Simulation summary

crystal  space group  case  functional  remark  result
F-terminated bixbyite Y2O3(111) (3.1 F nm⁻²)  -  reaction Y* + 3 F* + 3 SiH4(g) → Y vacancy + YH3(g) + 3 SiH3F(g) at a top Y atom (originally bonded to 3 O and 3 F), 1.94 nm² surface cell  RPBE//r2SCAN+rVV10  r2SCAN+rVV10 missed its lab check on which materials etch  overall reaction energy per atom removed 10.29 eV
Mo(110) + 0.5 ML O (3-fold hollow, 2×1)  -  one impact of a neutral 25 eV Xe atom, incident along the surface normal, aim point 0.1 Å from the topmost Mo, trajectory 1.77 Å from one O (1.1 Å above the top) and 1.78 Å from another O (1.1 Å above the top), T = 0 K  r2SCAN molecular dynamics  not checked against measurements; one trajectory, not a mean  E_kin(reflected Xe) 1.41 eV; final-to-initial energy ratio of scattered Xe 5.6 %; polar emission angle of reflected xenon, measured from the target normal 24 deg; angle between the incident and final velocities of the scattered Xe 156 deg
reaction (MeCp)* → cyclo[C(CH2)CHCHCHCH]* + H* on Al-terminated D023-ZrAl3(110)  -  -  r2SCAN+rVV10//rev-vdW-DF2  the same calculation in rev-vdW-DF2 missed its lab check  intrinsic activation energy of the surface step, from the adsorbed reactant 1.39 eV
reaction Ru(acac)2(CO)2* → Ru(acac)2(CO)* + CO* on Ru(0001) precovered with 4.4 C2H5 per nm²  -  1.59 nm² cell, acac: acetylacetonate  harmonic transition-state theory on rev-vdW-DF2  this method missed its lab check on clean surfaces' barriers; the layer rearranges into a higher form than its reference, and a lower one may exist; the search may have missed a lower arrangement of the layer; any barrier to entering the layer is left out; may be too fast, as any rise to the separated fragments isn't counted  log₁₀ of the reaction probability per gas-surface collision at 300 °C, without blocking by the layer -0.8
(0001) face of hexagonal-phase La2O3 after hydroxylation, with OH at an areal density of 10.0 nm⁻²  -  Cl atom (bonded to Hf, and to 2 La of the surface) of intact adsorbed HfCl4, 0.83 nm⁻² coverage  r2SCAN ΔSCF on r2SCAN+rVV10 geometries  not checked against measurements; one of several forms of this termination; the surface is metastable, as it has a lower form; a bond of the surface opens; a little less sure, as it converged slowly  ΔBE(Cl 2p3/2) vs. Cl bonded to Hf in HfCl4(g) -3.97 eV; Cl 2p3/2 BE shift due to final-state effects, referenced to Cl bound to Hf in HfCl4 vapor -1.26 eV
amorphous-phase HfF4  -  reaction HfH4* → Hf vacancy + HfH4(g) at a top Hf atom (originally bonded to 6 F), 1.39 nm² surface cell  RPBE//r2SCAN+rVV10  not checked against measurements; includes a rearrangement of the surface; one site of one small amorphous model  energy change on desorption of the etch product 2.71 eV
a-InGaZnO4 surface at a coverage of 6.9 OH/nm²  -  band of the Ga-O stretch of O bonded to Ga and Si (one mode per cell) at the reacting site after the step O-Si(SiCl3)Cl2* + H2O → O-Si(SiCl3)Cl(OH)* + HCl (earlier: Si2Cl6 binds at O-H and loses Cl as HCl; SiCl3 = trichlorosilyl), cell area 1.2 nm²  r2SCAN+rVV10  one small patch, and a learned potential made the glass; the product may have lower forms  mean internuclear distance r of the bonds taking part in the stretch 1.802 angstrom; longitudinal Cartesian force constant between the bonded atoms 16.6 eV/Å²; weight of the assigned motion in the band 49 %
aqueous cleavage of the Si-N bond of Si(SiH3)3-NHSiH3 (a cluster model of silicon-rich nitride) by HF with H3O⁺  -  microsolvated by 3 additional H2O, c(preassociated etchant) = 1 mol/L, associative path  r2SCAN-D4/SMD//B3LYP-D4  this method missed its lab check; the change with temperature is unreliable; ωB97M-V's Si-N barriers are far below those from measured etch rates  log10 of the pseudo-first-order Eyring rate constant per bond in s⁻¹ at 80 °C and 1 mol/L preassociated etchant 7.7
β-phase Si3N4(10-10) with 4.5 NH2 and 4.5 NH per nm² and 4.5 HF per nm² adsorbed on it  -  reaction HF(g) → HF(surface, split or whole), 1.32 nm² surface cell  HSE06//r2SCAN+rVV10  not checked against measurements  cumulative average reaction energy up to this coverage, starting from zero -1.34 eV; mean reaction energy between 3.0 nm⁻² and this coverage -1.28 eV
interstitial O near the interface of amorphous HfO2 on amorphous InGaZn4O7  -  2.4 Å into the amorphous HfO2 from interface 1, bonded to 3 Hf + 1 O at charge +2, bonded to 4 Hf at charge -2  HISS  one site in one model; a metastable level in HSE06; the glass itself may hold the carrier; the defect moves or rebonds away from this site; its depth differs with its charge; the same calculation in HSE06 missed its lab check  E_t − E_v (+1/0), a-InGaZn4O7 0.86 eV
HfZrO4  Pc  Si on Hf's site next to W on Hf's site, an ordered alloy, in its lowest form at each charge  HSE06  energies and stresses disagree on it; not checked against measurements  pressure coefficient of the (+2/+1) transition level relative to the valence band maximum 11 meV/GPa; pressure coefficient of the (+2/+1) transition level relative to the conduction band, as depth below the CBM 0 meV/GPa
Si DB backed by three N atoms near the GaN(1-100)/Si3N4 interface  -  4.5 Å into the amorphous Si3N4 from interface 1, Fermi level at the VBM of GaN, against H2 molecules  HSE06  one site in one model; not checked against measurements  defect formation energy at charge +1, measured from the H-passivated configuration of the site -1.67 eV; defect formation energy at charge 0, measured from the H-passivated configuration of the site 1.56 eV; defect formation energy at charge -1, measured from the H-passivated configuration of the site 4.77 eV
bare monoclinic ZrO2(-111)  -  etch step *OH + *OH → *O + H2O(g) (H2O forming from OH and a neighbouring OH; once the site has reacted with 2 HF), 1.33 nm² cell  RPBE//r2SCAN+rVV10  not checked against measurements; the initial surface may have a lower form  activation energy 1.45 eV; reverse reaction barrier with the products still adsorbed 0.54 eV
Co/Cu(111) (single adatom, 3% biaxial compression)  -  -  transition-state theory on RPBE with r2SCAN+rVV10's prefactor  not checked against measurements; only a scale, as the barrier is under 3 kT  k_hop per path along the easiest direction (T = 25 °C) 8.8e+11 s⁻¹; k_hop per path along the easiest direction (T = 100 °C) 1e+12 s⁻¹; k_hop per path along the easiest direction (T = 250 °C) 1.3e+12 s⁻¹; k_hop per path along the easiest direction (T = 400 °C) 1.4e+12 s⁻¹
fluorinated wurtzite ZnO(10-10) slab, 11.9 F per nm²  -  O atom (bonded to H and C; donating an H bond to F) of intact adsorbed HCOOH, 0.75 nm⁻² coverage  r2SCAN+rVV10  the surface is metastable, as it has a lower form; at best metastable, as a reacted form is lower  r(O-H) 1.01 angstrom; r(O-C) 1.29 angstrom; H-to-acceptor separation in the H bond donated to fluorine 1.55 angstrom; height z (z = 0 at the top heavy atom of the adsorbate-free surface) 1.6 angstrom
zincblende GaSb  F-43m  gallium monovacancy, total spin moment of 1 μB in the -2 charge state and 0 μB in the -3 charge state  HSE06  such barriers missed their lab check, and real ones can be far lower  classical electron-capture energy barrier from the crossing of the configuration-coordinate curves, initial charge -2 0.11 eV; electron capture barrier from Marcus theory (initial charge state -2) 0.21 eV; non-radiative hole-capture barrier by Marcus theory, starting from charge state -3 0.50 eV
N vacancy with added H and F near the interface of Al2O3 on GaN(0001)  -  depth 1.5 Å in the GaN, Ga-polar (0001) face against Al2O3, interface 1  HSE06  one site in one model; shallow levels aren't counted; its depth differs with its charge  stable defect charge at E_F − E_V = 0, with E_V that of GaN 3 e; lowest-energy charge state with the Fermi level at the GaN CBM -1 e
Ge (Fd-3m) with V on 3.12% of the Ge sites (1.4×10²¹ cm⁻³)  -  periodic array of neutral dopants, at the undoped r2SCAN lattice, no spin-orbit coupling, conduction band edge taken at L  LAK on r2SCAN geometries  not checked against measurements  E_V − E_F (undoped host with the same number of holes in jellium) 0.484 eV
amorphous oxide of In and Ga in the atomic ratio 3:1  -  In atom (bonded to 5 O at 2.05 to 2.21 Å), quenched structure 6, no defects  LAK on r2SCAN geometries  such values missed their lab check, which had only other elements; a learned potential made the glass  ¹¹⁵In quadrupolar coupling constant C_Q 236 MHz
CH3* dissociating into CH2* and H* on Al/Sc-terminated Al3Sc (111) precovered with 8.6 CH3 per square nanometre  -  surface cell area 1.16 nm²  r2SCAN+rVV10//rev-vdW-DF2  not checked against measurements  energy of reaction with all species adsorbed separately 0.02 eV
wurtzite GaN  P63mc  calcium replacing gallium paired with interstitial fluorine, charge -2, atom: F with 5 Ga at 1.99 to 2.59 Å, 1 Ca at 2.08 Å and 6 N at 2.33 to 2.56 Å, part of the defect  r2SCAN  -  net Bader charge on F in the ground state -0.84 e
monoclinic Ga2O3  -  magnesium replacing gallium paired with silicon replacing gallium, q = +1, S = 1/2, 4-fold and 6-fold coordinated Ga sites with mean O–Ga distances of 1.84 and 2.00 Å, approximate C1 symmetry  DD-PBE0 on HSE06 geometries  -  sum of Ga atomic spin populations -0.01 electrons; sum of Mg atomic spin populations 0.00 electrons; sum of O atomic spin populations 1.02 electrons; sum of Si atomic spin populations 0.00 electrons
F-decorated V_O near the interface of SiO2 on Si0.5Ge0.5(001) strained to match Si  -  in the Si0.5Ge0.5, 0.3 Å away from interface 1  r2SCAN  one site in one model; not checked against measurements  energy released on binding a free F atom, with the defect in charge state 0 both before and after 4.46 eV; energy cost of removing the bound F as a free atom with the Fermi energy at the valence band edge E_v of Si0.5Ge0.5 4.68 eV; E_b vs. free F atom (E_F = E_v + E_g/2 in Si0.5Ge0.5, > 0 if bound) 4.53 eV; binding energy relative to an isolated F atom with the Fermi level at the conduction band minimum of Si0.5Ge0.5 (positive = bound) 4.73 eV
zirconium nitride ZrN  Fm-3m  osmium diffusing by the vacancy mechanism, substituting for N, as a complex with a vacant N site  optB86b-vdW on r2SCAN geometries  the same calculation in r2SCAN missed its lab check  Q at fixed vacancy concentration 3.19 eV
Ge-Ge bond oxidation of Ge(SiH3)2(OH)-GeH3 (SiGe cluster model) by peracetic acid in aqueous solution  -  +3 explicit H2O, 1 M etchant, 1-step oxidation  ωB97M-V/SMD//B3LYP-D4  this method missed its lab check; ωB97M-V's barriers for Ge and SiGe are far above those from measured etch rates  log10 of the reaction rate per bond in 1/s from the Eyring equation at 25 °C with 1 M etchant -8.9; log k_2 (Eyring, per bond, k_2 in M⁻¹ s⁻¹, 25 °C, infinite dilution) -8.9
4H-SiC  -  magnesium replacing silicon paired with interstitial carbon, Si k-site, spin moment 1 μB at q = +1, 0 μB at q = 0, not the ground-state structure at q = 0 but a metastable one  r2SCAN  it has rearranged away from the named sites; such values missed their lab check  spectral width of the emission at T = 0 K (e⁻ capture, initial q = +1) 0.41 eV
reaction Ir(EtCp)(chd)* → Ir(EtCp)* + chd* on Ir(111) precovered with 7.4 O per nm²  -  1.61 nm² cell, chd: 1,3-cyclohexadiene  rev-vdW-DF2  this method missed its lab check on clean surfaces' barriers; the clean surface's value is doubtful; DFT didn't follow the whole path; it binds differently on the clean surface  transition-state energy relative to that on the clean surface, both referenced to the gas phase 0.67 eV
wurtzite GaN with 8.33% Ca and 8.33% Zr on the cation sublattice  -  (0001) film, biaxial strain ε = -2%, one Ga40Ca4Zr4N48 quasirandom cell, lowest-lying unconstrained +P to −P path found, 48 f.u.  HSE06 on r2SCAN+rVV10 geometries  -  calculated energy band gap (at the transition state) 2.95 eV
the reaction Ru(PF3)3* → Ru(PF3)2* + PF3* on Al/Ru-terminated RuAl(110)  -  -  r2SCAN+rVV10//rev-vdW-DF2  the same calculation in rev-vdW-DF2 missed its lab check; the slab's lower magnetic state isn't used  intrinsic activation energy of the surface step, from the adsorbed reactant 0.26 eV
single B adatom on bare CoSi2(111), ending in a Si-Co-Si trilayer  -  -  transition-state theory on RPBE with r2SCAN+rVV10's prefactor  the same calculation in r2SCAN+rVV10 missed its lab check on barriers; it lies within the top layers, so is no ordinary adatom  k_hop per path along the easiest direction (T = 25 °C) 3.5e-09 s⁻¹; k_hop per path along the easiest direction (T = 100 °C) 6.6e-05 s⁻¹; k_hop per path along the easiest direction (T = 250 °C) 4.9 s⁻¹; k_hop per path along the easiest direction (T = 400 °C) 2500 s⁻¹
amorphous oxide of Ga and Zn in the atomic ratio 1:5  -  O atom (bonded to 4 Zn; 3.28 Å from the defect) at an O vacancy (charge +2; the missing O was bonded to 1 Ga and 3 Zn; nearest metals Ga at 2.0 Å, Zn at 2.1 Å, Zn at 2.6 Å, Zn at 2.7 Å and Ga at 3.2 Å)  LAK on r2SCAN geometries  such values missed their lab check; a learned potential made the glass  ¹⁷O quadrupole coupling C_Q (eQV_zz/h) -2.03 MHz
clean (100)-oriented TiN surface  -  Si atom (in Br3Si; bonded to 3 Br, and to Ti of the surface) of reacted SiBr4 (split into Br3Si (on Ti) and Br (on Ti)), 0.86 nm⁻² coverage  r2SCAN ΔSCF on r2SCAN+rVV10 geometries  not checked against measurements; other products may be lower  work-function-corrected Si 2p3/2 binding energy shift vs. Si with 4 bonded Br neighbours in SiBr4 vapour (Φ of the adsorbate-free surface added) -5.30 eV; initial-state Si 2p3/2 binding energy shift (vs. Si bound to 4 Br in gaseous SiBr4, work function of the adsorbate-free surface added) -3.04 eV; final-state (FS) term of the Si 2p3/2 CLS (ref. Si bound to 4 Br in SiBr4 gas, adsorbate-free surface WF added) -2.26 eV